Calculated properties

According to HSEsol, monoclinic Y<sub>7</sub>Sc<sub>4</sub>AlN<sub>12</sub> (Cm, No. 8) has an energy of formation of -1.87 eV/atom. According to r2SCAN, the (103) facet of tetragonal LaCu<sub>4</sub>P<sub>3</sub> (P4/nmm, No. 129) has a surface energy of 0.90 J/m2. At the r²SCAN+rVV10 level, trigonal MgIn<sub>4</sub>Te<sub>4</sub> (P-3m1, No. 164) shows an elongation of the equilibrium shape of 1, a flatness of the equilibrium shape of 1.06, a mean surface energy of the equilibrium shape of 0.39 J/m², a formation energy of a 5 nm particle of -0.383 eV per atom and a sphericity of the equilibrium shape of 0.92. According to r²SCAN+rVV10, monoclinic indium(III) selenide (In<sub>2</sub>Se<sub>3</sub>) (Cm, No. 8) has an exfoliation energy of 36.1 meV/Å² and an exfoliation energy without the dispersion term of 21.5 meV/Å². At the r2SCAN level, the (0001) facet of trigonal KInB<sub>2</sub>N<sub>2</sub> (P31m, No. 157) shows a surface energy of 0.04 J/m2. According to r2SCAN, orthorhombic Sc<sub>4</sub>NiSi<sub>8</sub> (Pmm2, No. 25) has an energy of formation of -0.58 eV/atom. According to r2SCAN, tetragonal IrPt (P4/nmm, No. 129) has a density of 21.78 g/cm³, an energy above competing phases of 15 meV/atom, a cohesive energy of 6.39 eV/atom and a states at Fermi level of 0.95 per eV per atom. At the PBEsol level, the (10-14) facet of rhombohedral RaAcS<sub>2</sub> (R-3m, No. 166) shows a surface energy of 0.50 J/m2. At the r2SCAN level, a neutral vacant palladium site in tetragonal HfPd<sub>2</sub>Ag (I4/mmm, No. 139) (at the Pd-rich extreme) shows a defect formation energy of 2.45 eV. According to HSE06+D3, 2H-silicon carbide has a net moment of 0.00 μB/atom. According to r²SCAN+rVV10, orthorhombic BaHfTe<sub>3</sub> (Pnma, No. 62) (elements: metals) has an energy of the cheapest swap of two unlike atoms of 3.35 eV. According to r²SCANh, KTiON (Pca21) has an energy of formation of -2.02 eV/atom.